DFT results

| Formula | Space group | System | Theory | Remark | Result |
|---|---|---|---|---|---|
| silicon carbide | P6_3mc, no. 186 | one O atom replacing one C atom at the (0001)-plane stacking fault SF(4,1), 4H stacking, Zhdanov indices ordered towards the Si face, total charge 0 e | r²SCAN (VASP) | not checked against measurements; a lower structure may be missing | segregation energy E_seg from a cubic site in the bulk to the site nearest the stacking-fault plane (negative values indicate attraction) -0.273 eV |
| a-InGaZnO4 cooled at a rate of 3 × 10¹² K/s | - | Ga atom (neighbours O at 1.81, 1.86, 1.88 and 1.90 Å; H at 2.10 Å; nearest metal Zn at 2.97 Å; 2.1 Å from the defect) at interstitial H (charge 0; as H on metal; nearest metals Zn at 1.7 Å, Ga at 2.1 Å, Zn at 2.8 Å, Ga at 3.2 Å and In at 3.4 Å) | LAK on r²SCAN geometries | a learned potential made the glass; the isotropic part lacks core polarization; this form is never the stable one in HSE06 | Ga-69 isotropic HFCC -99.0 MHz; smallest-magnitude ⁶⁹Ga A-tensor principal value -95.0 MHz; ⁶⁹Ga hyperfine principal value (intermediate in magnitude) -100 MHz; largest-magnitude ⁶⁹Ga A-tensor principal component -102 MHz |
| Cl in place of one Ti atom in the top plane of the Si/Ti-terminated C54-TiSi2(131) surface | - | unit cell with a < b < c, Cl leaves the site during geometry optimization | r²SCAN+rVV10 on rescaled rev-vdW-DF2 geometries | the same calculation in rev-vdW-DF2 missed its lab check on pure metals; metastable, as the impurity lies lower away from the site | E_f(Cl_Ti) vs. HCl(g) − 0.5 H2(g) and solid Ti 0.64 eV |
| HCO* → CO* + H* on Al/Ni-terminated NiAl(110) | - | - | r²SCAN+rVV10//rev-vdW-DF2 | not checked against measurements | reaction energy E_rxn, non-interacting separate adsorbates -0.63 eV |
| hydroxylated m-HfO2(-111) with terminal and bridging OH coverages of 2.3 and 2.3 nm⁻² | - | C atom (in C8H13HfO; bonded to 3 C and Hf) of the adsorbed product of the step O-H* + Hf(MeCp)2Me(OMe) → O-Hf(MeCp)Me(OMe)* + MeCpH, surface coverage 0.76 nm⁻² | PBEsol ΔSCF on r²SCAN+rVV10 geometries | not checked against measurements; the product may have lower forms | core-level C 1s binding-energy shift (relative to C bonded to 3 C and Hf in gaseous Hf(MeCp)2Me(OMe)) -0.21 eV |
| Au_5 supported on bare W2N(001) with the tetragonal β-Mo2N structure | - | minimum-energy surface-parallel geometry | DFT-PBEsol | the surface is metastable, as it has a lower form | d_min(Au-Au) in the cluster 2.84 Å; shortest bond length to surface N 2.56 Å; cluster net charge from Bader analysis -2.35 e; net spin magnetisation of the cluster by Hirshfeld partitioning 0.0 μB; cluster adhesion energy referenced to the unrelaxed gas-phase cluster in its supported shape (positive means bound) 14.37 eV |
| Bi_1 on Mo(110) | - | not reacted with the substrate | DFT-PBEsol | the same calculation in r2SCAN+rVV10 missed its lab check | binding energy relative to the free atom (positive = bound) 4.64 eV |
| amorphous mixed oxide of indium, gallium and zinc in the atomic proportions 4:1:1 | - | O atom (bonded to 3 In and 1 Zn; 3.38 Å from the defect) at an O vacancy holding two H (charge 0; as two H on metals; the missing O was bonded to 4 In; nearest metals In at 2.2 Å, In at 2.2 Å, In at 2.2 Å, In at 2.3 Å and In at 3.7 Å) | HSE06 on r²SCAN geometries | such values missed their lab check; a learned potential made the glass; includes a lasting rearrangement of the glass | ¹⁷O quadrupolar coupling constant C_Q 2.56 MHz |
| reaction RuO(dmpd)* → RuO* + dmpd* on Ru(10-15) | - | dmpd: 2,4-dimethylpentadienyl | optB88-vdW//rev-vdW-DF2 | the same calculation in rev-vdW-DF2 missed its lab check | energy barrier for the surface reaction from the adsorbed initial state 0.31 eV |
| a regular Zn-O bond near the interface of amorphous HfO2 on amorphous InGaZnO4 | - | 0.4 Å into the amorphous HfO2 from interface 1, total charge 0, reaction: Zn-O + H2 → Zn-H + H-O | DFT-r2SCAN | one path at one site in one model; the reactants have a lower arrangement; the products have a lower arrangement; not checked against measurements | ΔE_rxn 0.39 eV |
| bare Ir(111) surface | - | surface Ir atom (bonded to H and 9 Ir; level with the adsorbate-free surface's top heavy atom) beside reacted HCHO (split into CHO (on Ir) and H (on Ir)), surface coverage 0.98 nm⁻² | r²SCAN+rVV10 | other products may be lower | bond length d(Ir-H) 1.59 Å; shortest Ir–Ir bond 2.68 Å; max. Ir-Ir bond distance 2.78 Å |
| SiO2(101) (α-cristobalite, OSiMe3: 2.4 nm⁻², OH: 2.4 nm⁻²) | - | O atom (in C5H8O2; bonded to H and C; donating an H bond to O) of reacted acetylacetone (enol) (turned into C6H11O2 (with CH3 from the slab, on Si)), surface coverage 0.61 nm⁻² | HSE06 ΔSCF on r²SCAN+rVV10 geometries | its lab check passed, but had no case like this; one of several forms of this termination; other products may be lower | O 1s XPS peak position on a binding-energy scale zeroed at the adsorbate-free surface's vacuum level and calibrated with one measured line 537.19 eV; ΔEB(O 1s) relative to the substrate line -0.04 eV |
| F/Al(111) with 3.6 F atoms nm⁻² adsorbed on the originally clean surface | - | reaction 1/2 F2(g) → F(surface), lateral cell area of 0.83 nm² | RPBE//r²SCAN+rVV10 | r2SCAN+rVV10 missed its lab check; a rebuilt layer, which a real surface needn't reach | ΔEr averaged over coverage from 0 to this value -3.92 eV; incremental reaction energy, averaged from 1.2 per nm² up to this coverage -3.96 eV |
| ruthenium monosilicide | Pm-3m, no. 221 | H_i migration, tunneling neglected, 1 bar H2, assuming a dilute solution and no compound formation | r²SCAN+rVV10 + harmonic transition-state theory on rescaled r²SCAN geometries and vibrations | not checked against measurements; rough, as the barrier is comparable to kT | base-10 logarithm of the permeability in atoms per meter per second at 100 °C -8.4; base-10 logarithm of the permeability in atoms per meter per second at 400 °C 4.0; base-10 logarithm of the permeability in atoms per meter per second at 800 °C 9.7 |
| amorphous ternary oxide containing indium and zinc in a mole ratio of 1 to 5 | - | O atom (bonded to 1 In and 3 Zn; 3.28 Å from the defect) at an O vacancy (charge 0; the missing O was bonded to 3 In; nearest metals In at 1.8 Å, In at 1.9 Å, In at 2.3 Å, Zn at 3.1 Å and Zn at 3.2 Å) | LAK on r²SCAN geometries | such values missed their lab check; a learned potential made the glass | ¹⁷O quadrupolar coupling constant C_Q 0.63 MHz |
| lone Ca atom on free-standing graphene with a divacancy edge-decorated by one H per rim atom (4 rim atoms) | - | adsorbed state, relaxed | r²SCAN+rVV10 | - | Bader charge on the Ca atom 1.35 e; Hirshfeld moment on Ca 0.00 μB; total spin magnetic moment 0 μB; distance of closest approach between Ca and C atoms 2.36 Å |
| CH3NCH2 adsorbed on Ni/Si-terminated NiSi(111) | - | - | detailed balance with unit sticking on rev-vdW-DF2 | this method missed its lab check on binding energies | log10(kd/s⁻¹) for desorption at 200 °C -6.8; log10(kd/s⁻¹) for desorption at 300 °C -2.4; log10(kd/s⁻¹) for desorption at 400 °C 0.6 |
| amorphous mixed oxide of indium, gallium and zinc in the atomic proportions 1:1:4 | - | Zn atom (with a share of the trapped electrons; neighbours O at 1.92 and 1.99 Å; nearest metal In at 2.63 Å; 1.77 Å from the defect) at an O vacancy holding one H (charge -1; as H on metal; the missing O was bonded to 1 In and 3 Zn; nearest metals Zn at 1.6 Å, Zn at 1.8 Å, In at 2.0 Å, Zn at 2.1 Å and Zn at 3.5 Å) | HSE06 ΔSCF on r²SCAN geometries | not checked against measurements; a learned potential made the glass; it may ionize in a larger cell; metals trap two of the electrons, and in HSE06 such forms are almost never as stable as charge +1; without the cell's charged background, about 0.2 eV higher per unit of positive charge | Zn 2p XPS binding energy shift vs. the mean over Zn atoms in the defect-free film 0.22 eV |
| HCl adsorbed on bare NiO(100) | - | coverage 0.73 per nm², reacted: split into Cl (on Ni) and H (on O), 1 Cl-H bond opened | r²SCAN+rVV10 | no Hubbard U | nonlocal dispersion contribution to the adsorption energy -0.15 eV |
| beta-MoSi2 | P6222 | As on Si's site, with the pure elements as reservoirs | DFT-HSE06 | an unsure finite-size correction; not checked against measurements | formation energy with the Fermi level at midgap 1.62 eV; most stable charge state with the Fermi level at midgap 1 e; ΔEf(q = +1) with the Fermi energy at the VBM 1.35 eV |
| amorphous mixed oxide of indium, gallium and zinc in the atomic proportions 1:2:1 | - | O atom (neighbours Ga at 1.84 Å (which has 4 O), Zn at 2.06 Å (4 O), In at 2.25 Å (6 O); 2.88 Å from the defect) at interstitial H (charge 0; as H on metal; nearest metals Zn at 1.6 Å, Ga at 2.6 Å, Zn at 3.2 Å, Ga at 3.4 Å and In at 3.4 Å) | HSE06 on r²SCAN geometries | a learned potential made the glass; the structure isn't a minimum in HSE06; this form is never the stable one in HSE06 | l = 0 component of the spin population in the atom's PAW augmentation sphere 0.004 electrons; spin-up minus spin-down p occupancy of the atom's PAW sphere 0.072 electrons |
| diamond-cubic Ge | Fd-3m | P on Ge's site next to P on Ge's site, at the measured lattice, charge 0, atom: Ge with 1 P at 2.33 Å and 3 Ge at 2.42 to 2.47 Å, 2.3 Å from the defect | DFT-r2SCAN | - | net Bader charge on Ge in the ground state 0.18 e; Ge Bader charge variation ΔQ with respect to the perfect lattice 0.18 e |
| He–Na pair (neutral atoms, isolated) | - | lowest-energy electronic solution found, vs. two non-interacting atoms | scalar-relativistic r²SCAN | not checked against measurements | interaction energy at a separation of 2 Å 0.330 eV; interaction energy at a separation of 2.2 Å 0.233 eV; interaction energy at a separation of 2.4 Å 0.173 eV; interaction energy at a separation of 2.6 Å 0.130 eV; interaction energy at a separation of 2.8 Å 0.098 eV; interaction energy at a separation of 3 Å 0.072 eV |
| pre-reactive complex of the abstraction RuF5 + H → RuF4 + HF in the gas phase | - | quintet | r²SCAN-D4//ωB97X-D3(BJ) (ωB97X-V for some structures) | not checked against measurements | relative enthalpy ΔH at 298 K (isolated reactants taken as zero) -49.0 kJ mol⁻¹ |
| bare Co(0001) | - | surface Co atom (bonded to 9 Co, and to C of the adsorbate; 0.1 Å above the adsorbate-free surface's top heavy atom; one of 6 alike) beside reacted InMe3 (split into CH3In (on Co) and 2 × CH3 (on Co)), coverage 1.19 per nm² | r²SCAN+rVV10 | other products may be lower | shortest Co–Co bond 2.43 Å; max. Co-Co bond distance 2.48 Å; surface–adsorbate Co–C bond length 2.16 Å |
| SrTiO3 (perovskite) | - | (001) film clamped to the lattice of SrNbO3, space group Ima2, pseudocubic axes a ≤ b | DFT-PBEsol | not checked against measurements | length of lattice vector a 4.009 Å; unit-cell edge length b 4.009 Å; c-axis lattice constant 3.806 Å; volume per formula unit 61.17 Å³; average M–X–M angle between connected octahedra 166.4 ° |
| amorphous Si3N4 slab bearing 4.3 NH2 and 4.3 NH per square nanometer of surface | - | etch step (*N)3SiF + HF(g) + H2O(g) → (*N)2SiF2 + *NH + H2O(g) (HF breaking the Si-N back bond, with H2O as the proton's relay), at the silicon atom that originally has one 1.61 Å Si-F bond and 1.74, 1.74 and 1.75 Å Si-N bonds, losing the 1.74 Å bond, 1.16 nm² per cell | RPBE//r²SCAN+rVV10 | r2SCAN+rVV10 missed its lab check on barriers; a lower path may exist; its edge-sharing tetrahedra may be unusually reactive; one patch of a glass that a learned potential made; one site of one small amorphous model; the surface is metastable, as it has a lower form | intrinsic activation barrier (referenced to the adsorbed reactants) 1.96 eV; saddle-point energy relative to the separated-reactant asymptote 1.37 eV; reverse activation barrier with respect to the adsorbed final state 2.24 eV |
| gallium nitride | - | Cl substitutional on N (Cl_N), +2 charge state, C_3v configuration | RPBE at r²SCAN's lattice | - | average distance between the defect Cl and its 4 neighbouring Ga atoms in a supercell of 72 lattice sites sampled at a single k-point 2.367 Å |
| wurtzite AlN(0001) thin film sandwiched between RhAl(110) electrodes under short-circuit conditions | - | single-domain ferroelectric 8 cation planes thick, misfit taken up by straining CsCl-type RhAl, abrupt interfaces, P directed from plane 1 toward the opposite interface | r²SCAN+rVV10 | not checked against measurements; the electrode is strained by up to 6.4% | out-of-plane polar displacement of cations relative to anions in cation layer 1 0.57 Å; out-of-plane polar displacement of cations relative to anions in cation layer 2 0.58 Å; out-of-plane polar displacement of cations relative to anions in cation layer 3 0.59 Å; out-of-plane polar displacement of cations relative to anions in cation layer 4 0.59 Å; out-of-plane polar displacement of cations relative to anions in cation layer 5 0.59 Å; out-of-plane polar displacement of cations relative to anions in cation layer 6 0.59 Å |
| amorphous TiO2 with 4.1 OH/nm² | - | reaction O-H* + Ru(EtCp)2 → O-Ru(EtCp)* + EtCpH (Ru(EtCp)2 = bis(ethylcyclopentadienyl)ruthenium) at a full inhibitor layer of acetic acid (bound by AcOH + OH* → C2H3O2* + H2O; 4.1 per nm²), less one molecule per cell,, lateral cell area: 1.46 nm² | r²SCAN+rVV10 | an unconfirmed saddle; one patch of a glass that a learned potential made | dTS(H–C), reacting atoms 1.39 Å; dTS(Ru–O), reacting atoms 2.15 Å; dTS(O–H), reacting atoms 1.21 Å; shortest of the 5 reacting Ru–C distances at the transition state 2.29 Å; longest reacting Ru–C bond distance in the transition-state structure, of 5 3.09 Å |
| bare Si(100) with tilted surface dimers in a p(2×2) arrangement | - | etch step CH3Cl(g) → CH3 (on 1 Si) + Cl (on 1 Si) (CH3Cl breaking its C-Cl bond), lateral cell area of 1.18 nm² | HSE06-D3(BJ)//r²SCAN+rVV10 | not checked against measurements | ΔE‡ relative to the adsorbed state 0.25 eV; saddle-point energy relative to the separated reactants -0.45 eV; backward reaction barrier 2.77 eV |
| Li2CdPb | Fm-3m, no. 225 | - | PBEsol + Boltzmann transport with electron-phonon scattering | the same calculation in r2SCAN missed its lab check on Hall coefficients for a constant mean free path; may not be converged | low-field Hall coefficient R0 at T = 295 K 0.122 ×10⁻¹⁰ m³/C; phonon-limited Hall mobility μH at 295 K 0.80 cm²/(V s) |